Simulation summary

With PBEsol, harmonic, we obtain for tetragonal TaSiSb [P4/nmm] (element: Sb) a root-mean-square displacement of Sb along one axis at 298 K by PBEsol of 0.061 Å.